We ran PBEsol on Pb4PdPtCa2 (Amm2) and found that its average DOS within approximately ±0.2 eV of the Fermi level is 0.415 states/eV per atom. When Pd3Si4 (C2/m) is calculated with r²SCAN, the average DOS within approximately ±0.2 eV of the Fermi level is 0.316 states/eV per atom.